Compound  System  Functional  Remark  Result
mono-H-terminated Si(111), one H per top-layer Si  etch step H(g) → H (on the site's own Si), with the surface's Si-Si (the named bond) parted, which frees SiH2(OH)2 (the first reaction of H• near the Si-Si back bond of (*Si)SiH(OH)2), 1.15 nm² surface cell  HSE06-D3(BJ)//r2SCAN+rVV10  not checked against measurements; its electronic state is in doubt  ΔE_rxn (separated reactants → product) -1.20 eV
Ru(0001) (clean surface)  reaction Hf(NMe2)4 → Hf(NMe2)3* + NMe2* (Hf(NMe2)4 = tetrakis(dimethylamido)hafnium) at a full inhibitor layer of diethyl sulfide (bound by Et2S → C2H5S* + C2H5*; 2.5 per nm²), 1.57 nm² supercell  rev-vdW-DF2//r2SCAN+rVV10  not checked against measurements; a product has no bond to the surface, and might desorb; includes a rearrangement of the surface; the inhibitors move aside, over an unknown barrier  ΔEr for forming the adsorbed products from the non-interacting reactants 0.18 eV
W(110) (clean surface)  reaction Mo(CO)6 → Mo(CO)5* + CO* at a full inhibitor layer of aniline (bound by aniline → C6H6N* + ½ H2; 2.0 per nm²), less one molecule per cell,, 1.48 nm² supercell  r2SCAN+rVV10  not checked against measurements; other bonds change too  ΔEr for forming the adsorbed products from the non-interacting reactants -6.35 eV
the reaction CH3C(O)N* → CH3CN* + O* on Cu(111)  -  RPBE//rev-vdW-DF2  not checked against measurements  reaction energy E_rxn, non-interacting separate adsorbates 0.73 eV
H-transfer step from adsorbed Rh(C2H5)(CO)2 to the Rh(111) surface, Rh(C2H5)(CO)2* → Rh(C2H4)(CO)2* + H*  -  optB88-vdW//rev-vdW-DF2  this method puts whole depositions too far uphill  reaction energy E_rxn, non-interacting separate adsorbates -0.39 eV
clean Si(001)-2×1  reaction Sb (adatom) + Si (top layer) → Sb (top layer) + Si (adatom) (an adatom's exchange into the top layer), 2.36 nm² cell  HSE06-D3(BJ)//r2SCAN+rVV10  not checked against measurements; a bare dimer is flat rather than buckled in some state; other bonds change too  energy of reaction 0.17 eV
α-cristobalite SiO2(101) with 4.9 single Si-OH groups per nm²  reaction O-H* + O-AlCl2* → (O)2AlCl* + HCl (later ligand exchange; following O-H* + AlCl3 → O-AlCl2* + HCl; the grafted Al is bonded to one O and one OH of the surface), 1.63 nm² surface cell  ωB97M-V//r2SCAN+rVV10 with a CCSD(T) cluster correction  not checked against measurements  reaction energy to the separated products 1.38 eV; pre-desorption reaction energy (to adsorbed products) 1.21 eV; desorption energy of the gas-phase product 0.17 eV
Mo(110) (clean surface)  reaction [C6H17N2Si]* + Mo(CO)6 → [C6H17N2Si]Mo(CO)5* + CO at a full inhibitor layer of bis(dimethylamino)dimethylsilane (bound by SiMe2(NMe2)2 → SiC6H17N2* + ½ H2; 2.0 per nm²), 1.54 nm² supercell  r2SCAN+rVV10  not checked against measurements; other bonds change too  ΔEr for forming the adsorbed products from the non-interacting reactants 0.23 eV; overall reaction energy, separated reactants to separated products 0.38 eV